First-principles data

Q: What does LAK on r2SCAN geometries give for a Ga atom (bonded to 4 O at 1.83 to 1.90 Å) in non-crystalline In–Ga–Zn oxide with [In]:[Ga]:[Zn] = 3:2:1 (melt-quench model no. 6, without defects) (remark: such values missed their lab check; a learned potential made the glass)?
A: The C_Q(⁷¹Ga) is 16.5 MHz.

Q: What does rev-vdW-DF2//r2SCAN+rVV10 give for the etch step (*Ge)2(*GeI)GeI + H2O(g) + H2O(g) → (*Ge)2(*GeI)Ge(OH) + HI(g) + H2O(g) (H2O replacing I, with a second H2O as the proton's relay) on Ge(100)-(2×1):I with one I on each dimer atom (simulation cell with a 1.28 nm² cross-section parallel to the surface) (remark: r2SCAN+rVV10 missed its lab check on barriers; the saddle covers only part of the step)?
A: The activation barrier relative to the adsorbed state is 0.79 eV, the ETS − E_separated reactants is 0.35 eV, the reverse barrier from an intermediate is 0.67 eV and the overall activation energy with desorption included, taken as the largest climb from any state to a later one is 1.13 eV.

Q: What does binary-encounter-Bethe (BEB) theory on G0W0 levels//ωB97X-D3(BJ) give for gaseous RhCp(CO)(PH3) (name: carbonyl(cyclopentadienyl)(phosphine)rhodium) (remark: not checked against measurements)?
A: The total electron ionization cross section at 50 eV is 26.2 Å², the total electron ionization cross section at 70 eV is 27.5 Å², the total electron ionization cross section at 100 eV is 26.6 Å², the total electron ionization cross section at 200 eV is 21.2 Å², the total electron ionization cross section at 500 eV is 12.5 Å² and the total electron ionization cross section at 1000 eV is 7.57 Å².

Q: What does PBEsol on r2SCAN+rVV10 geometries give for a zero-bias junction of FE Hf₀.₅Zr₀.₅O₂(001) (Pca2_1) with Ta-terminated TaN(111) on both sides (ordered-alloy film of 8 cation layers, rocksalt TaN strained to the film lattice, monodomain with sharp interfaces, P relative to cubic fluorite, 1/2 N added per outermost cation at the top interface, P directed toward the top electrode) (remark: not checked against measurements; an electrode reconstructed; the film became distorted at an interface; an electrode reconstructed in the reference capacitor; includes any change in the interface's reconstruction)?
A: The excess-N formation energy E_f relative to the stoichiometric interface (μN from N₂ at 0 K, uncorrected) is -3.04 eV per N added.

Task: estimate the r2SCAN-D4//ωB97X-D3(BJ) result for an intermediate of the gas-phase ligand exchange Ta(N(CH3)2)5 + SiH2Cl2 → Ta(N(CH3)2)4Cl + SiH2ClN(CH3)2 (singlet state, after bond formation but before bond cleavage) (remark: not checked against measurements).
Answer: enthalpy minus the summed enthalpies of the isolated reactants, all at 298 K -12.6 kJ mol⁻¹

Task: estimate the DFT (r2SCAN) result for Rh incorporated on the Ga sublattice in alpha-Ga₂O₃ (remark: the spin is unsure).
Answer: number of singly occupied orbitals in the +3 charge state 3, number of singly occupied orbitals in the +2 charge state 2, number of singly occupied orbitals in the +1 charge state 1, number of singly occupied orbitals in the 0 charge state 0.0, Rh local moment for q = +3 (PAW sphere) 1.31 μ_B and Rh local moment for q = +2 (PAW sphere) 1.09 μ_B

Task: estimate the HSE06 on r2SCAN geometries result for an In atom (bonded to 5 O; 3.83 Å from the defect) at an O vacancy holding one H (charge -1; as H on metal; the missing O was bonded to 4 In; nearest metals In at 2.0 Å, In at 2.1 Å, In at 2.3 Å, In at 2.4 Å and In at 3.8 Å) in amorphous indium gallium oxide with an atomic In:Ga ratio of 1:1 (remark: such values missed their lab check, which had only other elements; a learned potential made the glass; it may ionize in a larger cell; metals trap two of the electrons, and in HSE06 such forms are almost never as stable as charge +1).
Answer: C_Q(¹¹⁵In) -172 MHz

Task: estimate the DFT (r2SCAN) result for B on Si's site next to P on Si's site in α-quartz SiO2 (space group P3221) (net spin 1 μB at charge +1 and 0 μB at charge 0, in a metastable form at charge 0) (remark: such energies were too low in their lab check).
Answer: vertical emission energy for recombination of a conduction band electron with the defect in charge state +1 5.52 eV and vertical photoionisation energy for hole release from charge state +1 1.08 eV

Q: What does PBEsol on HSE06 geometries give for Ba incorporated on the Hf sublattice in monoclinic HfO₂ (space group P2₁/c) (charge -1, spin 1/2, about C1 symmetry, nucleus: O with 2 Hf at 2.00 to 2.06 Å, 1 O at 2.04 Å and 1 Ba at 2.45 Å, 2.04 Å from the atom with the most spin) (remark: this charge is never the stable one)?
A: The isotropic ¹⁷O hyperfine constant A_iso is -45.5 MHz, the axial component of the ¹⁷O hyperfine tensor, (A∥ − A_iso)/2 is -65.1 MHz, the e²qQ/h for ¹⁷O is -5.62 MHz and the net unpaired spin inside the atomic Voronoi polyhedron is 0.400 electrons.

Task: estimate the HSE06 on r2SCAN geometries result for a Zn atom (bonded to 5 O; 2.44 Å from the defect) at interstitial H (charge -1; as a hydroxyl; nearest metals Zn at 2.3 Å, Zn at 2.4 Å, In at 2.6 Å, Ga at 2.6 Å and Ga at 2.7 Å) in non-crystalline In–Ga–Zn oxide with [In]:[Ga]:[Zn] = 2:3:1 (remark: such values missed their lab check; a learned potential made the glass; metals trap two of the electrons, and in HSE06 such forms are almost never as stable as charge +1; includes a lasting rearrangement of the glass).
Answer: ⁶⁷Zn NQCC (C_Q) 22.6 MHz

Task: estimate the optB86b-vdW result for the ZrSe₂(1L)/Ga₂Se₃(1L) stack (polar Ga₂Se₃, α-In₂Se₃ prototype) (1×1 ZrSe₂ on the tetrahedral side of a 1×1 polar layer strained to match, P toward ZrSe₂) (remark: not checked against measurements; rough, as the gap is nearly or fully closed).
Answer: electrostatic potential difference (top vacuum minus bottom vacuum) 0.730 V

Q: What does r2SCAN on r2SCAN+rVV10 geometries give for a surface Pt atom (bonded to 9 Pt, and to C and Co of the adsorbate; 0.3 Å above the adsorbate-free surface's top heavy atom) beside the adsorbed product of the step CoCp(CO)2 → Co(C5H5)(CO)* + CO* on adsorbate-free Pt (111) facet (coverage = 0.94/nm2) (remark: not fully relaxed in its magnetic state; the product may have lower forms)?
A: The ground-state Bader charge of Pt is -0.02 e and the final-state partial charge on Pt from Bader analysis, including the charge of the core hole is 0.04 e.

Q: What does r2SCAN with half a core hole give for an O atom (neighbours Ga at 1.85 Å (which has 4 O), In at 2.07 Å (6 O), In at 2.14 Å (6 O)) in non-crystalline In–Ga–Zn oxide with [In]:[Ga]:[Zn] = 3:1:1 (no defects, quench #5, broadening = 1 eV, energy calibrated to expt. ZnO peak) (remark: such values missed their lab check; a learned potential made the glass)?
A: The oxygen K-edge XAS onset (0.25 Mb cross-section threshold) is 531.84 eV, the center of gravity of the O K-edge absorption from 528 to 548 eV is 538.57 eV, the O K-edge XANES peak energy (peak 1 of 2) is 534.8 eV and the O K-edge absorption peak energy (2nd of 2 peaks) is 538.3 eV.

Task: estimate the optB88-vdW on rev-vdW-DF2 geometries result for an ordered monolayer of the carboxylic acid C12H24O3 (R-COOH → RCOO* + H*, R = 11-hydroxyundecyl, H* on a surface anion) on bare rutile TiO₂(110) (remark: not checked against measurements; sensitive to the slab's thickness; a small difference, which magnifies errors).
Answer: grafting energy per additional molecule between grafting densities of 2.61 and 3.49 nm⁻² (negative = favourable) -3.0 eV

Task: estimate the DFT (r2SCAN) result for an O vacancy with added 2 H near the interface of SiO2 on Si0.75Ge0.25(001) strained to Si (0.3 Å into the Si0.75Ge0.25 from interface 1) (remark: one site in one model; this method missed its lab check).
Answer: Si-H bond length, charge state 0 1.482 Å, harmonic Si-H stretch frequency at charge 0 2205 cm⁻¹, anharmonic Si–H stretching frequency, charge state 0 2134 cm⁻¹, harmonic Si–D stretching frequency, charge state 0 1587 cm⁻¹ and ν_anh(Si-D), charge 0 1550 cm⁻¹

Task: estimate the ωB97X-D3(BJ) result for the reaction RuF₅(g) + SiH₂Cl₂(g) → Ru(SiHCl₂)F₄(g) + HF(g).
Answer: length of the new hydrogen–fluorine bond in the second reaction product 0.93 Å and Mayer bond order of the second product's new hydrogen–fluorine bond 0.97

Q: What does DFT (r2SCAN) give for an O atom (bonded to 3 Ga; 1.54 Å from the defect) at an O vacancy (charge +2; the missing O was bonded to 2 Ga; nearest metals Ga at 1.6 Å, Ga at 2.7 Å, Zn at 2.8 Å, Ga at 3.1 Å and In at 3.5 Å) in non-crystalline In–Ga–Zn oxide with [In]:[Ga]:[Zn] = 1:3:2 (remark: such values missed their lab check; a learned potential made the glass; includes a lasting rearrangement of the glass)?
A: The ¹⁷O C_Q is 5.76 MHz and the EFG asymmetry parameter η is 0.28.

Q: What does transition-state theory on RPBE with PBEsol's prefactor give for the isolated Ni adatom on Pd(111) at an A step (square microfacet) (remark: the same calculation in r2SCAN+rVV10 missed its lab check on barriers; the slab's magnetism may be an artefact)?
A: The terrace diffusion hop rate per path at 25 °C is 1.7e+10 s⁻¹ and the terrace diffusion hop rate per path at 100 °C is 4.7e+10 s⁻¹.

Q: What does HSE06 at r2SCAN's lattice give for the N-Sc pair (Nᵢ–Sc_{Al}) in AlN (charge -3, Cs symmetry, local vibrational mode: the highest of 3, mostly of atoms other than the defect's N)?
A: The harmonic mode frequency ω (72-site supercell, Brillouin zone sampled at one point) is 1077 cm⁻¹.

Q: What does DFT-PBEsol give for diffusion of the pair of substitutional S and a vacancy on Ru sites along the coincidence interface of RuAl(110) with Ta-terminated WC-type TaN(0001) (matched at 6:10 surface cells, rotated by 24.7°, TaN strained by 1.6% and -0.5%) (remark: the same calculation in r2SCAN missed its lab check; an idealized interface; the defect's lowest form includes an antisite, and might come apart; a path might leave an antisite behind)?
A: The lowest-direction migration energy relative to bulk is 1.66 eV and the migration barrier in the easiest direction minus the bulk's, plus the segregation energy is 0.74 eV.

Task: estimate the DFT (r2SCAN) result for the Si-Si pair (Si_{Al}–Si_{Al}) in theta-Al₂O₃ (space group C2/m) (global-minimum configuration found for each charge state) (remark: the pair may not be bound; not checked against measurements).
Answer: lowest principal elastic dipole moment at charge +2 and EF = Ev (positive sign: defect expands the lattice) -8.4 eV, P2 (principal elastic dipole components ordered P1 ≤ P2 ≤ P3, positive = expansive), q = +2, EF = E_VBM -3.7 eV and P1 in the +2 charge state for EF = Ev (elastic dipole principal values ordered P1 ≥ P2 ≥ P3, positive for dilatation of the crystal) -1.1 eV

Q: What does DFT-PBEsol give for the band of the symmetric C-H stretch of CH3 bonded to Al (one mode per cell) at the reacting site before the step Cl* + AlMe2* → AlMe2Cl (earlier: AlMe2Cl monomer dissociates at its bond to Cl) on bare Rh(111) (1.0 nm² cell)?
A: The mean internuclear distance r of the bonds taking part in the stretch is 1.103 Å.

Q: What does ωB97X-D3(BJ) give for the transition state of the gas-phase ligand exchange SiH2I2 + Al(C2H5)3 → SiH2ICH2CH3 + Al(C2H5)2I (singlet path)?
A: The forming Al–I bond length is 2.61 Å and the MBO of the forming Al–I bond is 0.65.

Task: estimate the r2SCAN on HSE06 geometries result for the H-H pair (Hᵢ–Hᵢ) in BN (space group F4̄3m) (charge +1, spin 1/2, about C3v symmetry, nucleus: B with 4 N at 1.51 to 1.61 Å and 1 H at 1.57 Å, 1.57 Å from the atom with the most spin, mean of 3 alike) (remark: this charge is never the stable one; in a test radical the isotropic part was over 25% off the all-electron value).
Answer: ¹¹B Fermi contact term A_iso 27.9 MHz and dipolar hyperfine coupling T of ¹¹B (A∥ = a_iso + 2T) 0.97 MHz